Simulation summary

[HSE06] Ca4TeSF4 (space group Cmmm): volume per atom = 18.3 Å³/atom